Calculated properties

1. tetragonal NbAl3 (niobium trialuminide) (I4/mmm, no. 139), F bound to the Al vacancy, energetically most favorable Al site, F adjacent to 1 Al and 2 Nb, including the cost of creating the vacancy, HF as F source with H2 as by-product, elemental Al reference: r²SCAN+rVV10 on rescaled r²SCAN geometries (remark: not checked against measurements) heat of solution without zero-point correction 3.01 eV, solution energy E_sol with r²SCAN ZPE 2.95 eV
2. wurtzite AlN with Sc on 16.7% of the cation sites, (0001) film at +1% biaxial strain, one quasi-random Al40Sc8N48 cell, lowest unconstrained path found for polarization reversal in 48 formula units: LDA (remark: not checked against measurements) ΔE_sw (switching barrier) 74.4 meV per formula unit
3. Rh(111) with adsorbed CHNC(CH3)NC: RPBE//rev-vdW-DF2 (remark: the same calculation in rev-vdW-DF2 missed its lab check) formation energy E_f with respect to gaseous CH4, NH3 and H2 6.36 eV
4. C at the coincidence interface of Cu(111) with C-terminated 3C-SiC(-1-1-1), 1 solute per 0.72 nm², 13:9 surface unit cell match, twist angle 13.9°, SiC strain -1.4% and -1.4%: r2SCAN (remark: not checked against measurements; an idealized interface, with no sites tried inside the SiC) min E_seg vs. interstitial solute in bulk Cu (E_seg < 0: segregation favored) -0.18 eV
5. oxygen adatom on a clean aluminum (111) surface, 0.91/nm² coverage: r²SCAN+rVV10 shortest adsorbate–surface O–Al distance 1.84 angstrom
6. amorphous HfO2 with 6.7 OH per nm², reaction Hf(NEtMe)4 → HfC12H32N4(H)* (in which the surface's O-H bond parts, with what it took from the surface in brackets; Hf(NEtMe)4 = tetrakis(ethylmethylamido)hafnium) at a full inhibitor layer of bis(dimethylamino)dimethylsilane (bound by SiMe2(NMe2)2 + H* → SiC4H12N* + C2H7N; 1.7 per nm²), 1.19 nm² cell, gas at 10 Pa: transition-state theory on ωB97M-V//r²SCAN+rVV10 (remark: not checked against measurements; a product has no bond to the surface, and might desorb; one patch of a glass that a learned potential made; the product can fall back, so it assumes a further step that takes 1 s; with estimated vibrations) log10 of the net rate per site in s⁻¹ at 150 °C, ignoring competing reactions -8.9, log10 of the net rate per site in s⁻¹ at 250 °C, ignoring competing reactions -11.1, log10 of the net rate per site in s⁻¹ at 350 °C, ignoring competing reactions -12.6
7. Si(111) with a single hydrogen atom chemisorbed on each first-layer silicon atom, etch step (*Si)GeF3 + HF(g) → *SiH + GeF4(g) (HF breaking the last Ge-Si back bond), 1.15 nm² supercell: transition-state theory on HSE06-D3(BJ)//r²SCAN+rVV10 with a CCSD(T) cluster correction (remark: r2SCAN+rVV10 missed its lab check on barriers; a lower path may exist) log10 of the reaction rate per free site in s⁻¹ from the gas phase at 1 Torr and 25 °C -32.5, log10 of the reaction rate per free site in s⁻¹ from the gas phase at 1 Torr and 250 °C -17.4, log10 of the reaction rate per free site in s⁻¹ from the gas phase at 1 Torr and 600 °C -9.2, log10 of the rate constant in s⁻¹ for reaction from the adsorbed state at 25 °C -27.4, log10 of the rate constant in s⁻¹ for reaction from the adsorbed state at 250 °C -10.6
8. amorphous As2Se3 network, reaction As-As + H2O → As-OH + H-As of one molecule with one As-As bond, at one 2.55 Å bond picked as typical, with the attacked As bonded to 2 Se and 1 As, and the leaving As to 2 Se and 1 As at angles of 101° and 103° to the bond: transition-state theory on r²SCAN+rVV10 (remark: not checked against measurements; a learned potential made the glass; may be several orders of magnitude too high; the attacked bond doesn't fully break; no tunnelling or back reaction) log₁₀ of the elementary-step rate constant in s⁻¹ once the molecule has reached the bond, at 25 °C -28.5, log10 of the rate in s⁻¹, normalized per bond, at the equilibrium gas loading for 1 bar and 25 °C -28.5